Computed values

Calculations on the neutral point defect Vac_S (site 3 of 3) in monoclinic Cu2ThBa2S5 (C2/m, #12) (pure-element reservoirs, 30-atom supercell) with MACE-MPA-0 (machine-learned potential) yield a formation enthalpy of 3.90 eV. With LDA, we obtain for a neutral O vacancy (site 3 of 4) in CdTiO3 (Pmc21) (40-atom cell, from the pure elements) (remark: doubtful: it includes the strain energy of another functional's geometry) a formation enthalpy of 4.79 eV. With r²SCAN, we obtain for a neutral Mg vacancy in Mg2STe (I-42d) (32-atom cell, from the pure elements) a formation enthalpy of 4.35 eV. With r²SCAN, we obtain for a neutral Cr vacancy (next to 4 Cr and 4 V) in VCr3 (Cmcm) (32-atom cell, V-rich) a formation enthalpy of 3.21 eV. With r²SCAN, we obtain for the neutral point defect C_i in monoclinic Ni4Pd3IrSi8 (Cm, #8) (pure-element reservoirs, 32-atom supercell) a formation enthalpy of 2.48 eV. Calculations on the neutral point defect Vac_Ga in monoclinic Ga2In4PAs5 (C2, #5) (pure-element reservoirs, 36-atom supercell) with r²SCAN (remark: doubtful) yield a formation enthalpy of 3.71 eV. With PET-OMat-S (machine-learned potential), we obtain for the neutral point defect Vac_Rb in monoclinic ordered Rb0.5K1.5AuP (Pm, #6) (pure-element reservoirs, 32-atom supercell) a formation enthalpy of 0.61 eV. With HSE06, we obtain for the neutral point defect In_Ba in tetragonal In2BaSb (P4mm, #99) (pure-element reservoirs, 32-atom supercell) (remark: doubtful: it includes the strain energy of another functional's geometry) a formation enthalpy of 2.57 eV. Calculations on the neutral point defect Vac_Zn in orthorhombic SnZnKCs (Ama2, #40) (pure-element reservoirs, 32-atom supercell) with HSE06 (remark: doubtful: it includes the strain energy of another functional's geometry) yield a formation enthalpy of 0.95 eV. With r²SCAN, we obtain for a neutral P-on-Cr antisite in CrPO5 (Cc) (28-atom cell, from the pure elements) (remark: doubtful) a formation enthalpy of 1.13 eV. With r²SCAN, we obtain for the neutral point defect Vac_Mo (site 3 of 3) in triclinic Mo3TiHf2N6 (P1, #1) (pure-element reservoirs, 36-atom supercell) a formation enthalpy of 0.66 eV. With PBEsol, we obtain for the neutral point defect Fe_Ge in tetragonal ordered Fe3Ge0.5Si0.5 (P4/mmm, #123) (pure-element reservoirs, 32-atom supercell) a formation enthalpy of 1.19 eV.